Calculated properties

With HSE06 on r²SCAN geometries, we obtain for an O atom (bonded to 2 In and 1 Zn; 2.97 Å from the defect) at an O vacancy (charge 0; the missing O was bonded to 1 Ga and 3 Zn; nearest metals Zn at 1.7 Å, Zn at 1.8 Å, Ga at 1.8 Å, Zn at 2.6 Å and In at 3.4 Å) in amorphous InGaZnO4 (a-InGaZnO4) (remark: such values missed their lab check; a learned potential made the glass) a quadrupole coupling C_Q of ¹⁷O of 5.81 MHz.